First-principles data

formula	symmetry	system	theory	remark	result
Zn7Sn3	C2/m	-	r2SCAN meta-GGA	doubtful: it relaxed to a cell whose proportions differ from the given one's by over 8%	atomic volume 19.4 Å^3/atom
Zn2MgO3	I-4m2, #119	-2.25% isotropic strain within the (110) plane	PET-MAD-S 1.6 (machine-learned potential)	-	κl,avg (300 K) 35.10 W/m-K; lattice thermal conductivity κ⊥ (normal to c) at 300 K 39.27 W/m-K; average lattice thermal conductivity of the isotopically pure crystal at 300 K 38.15 W/m-K
MnNaO2	P2/c, #13	-	GAM	-	magnetic moment per atom 0.00 Bohr magnetons per atom
CdHg3S4	R3m	at 0.5 GPa	HSE06 hybrid DFT	-	theoretical band gap 0.71 eV